First-principles data

[DD-RSH-CAM] silver thiogallate (P3m1, #156): computed minimum direct energy gap = 2.327 eV [experiment: AgGaS2 (chalcopyrite, I-42d): band gap = 2.7 eV (298 K)]
[RS-DDH] Zn2SeTe (P3m1), at 1 GPa: computed minimum direct energy gap = 1.507 eV [experiment: ZnSe0.5Te0.5 (alloy, F-43m) at ambient pressure: band gap = 2.12 eV]